DFT results

DFT-r2SCAN predicts that AgCuIn₂ (Pmmm) has a cell volume per atom of 19 Å³/atom. DFT (LDA) predicts that Hg (P6/mmm) (+0.8% uniaxial deformation along [0001]) (remark: doubtful) has a mean density of states in a window of roughly ±0.2 eV centred on EF of 0.168 states/eV per atom. DFT-r2SCAN gives CoNi₂Pd₂ (R3m) (remark: doubtful: it includes the strain energy of another functional's geometry) a heat of formation of 0.1 eV atom⁻¹. rev-vdW-DF2 gives LaIrGe₃ (I4mm) a cell volume per atom of 21 Å³/atom.